DFT results

Within HSE, YAl3C3 (P63/mmc) is found to have an energy of formation of -0.39 eV/atom.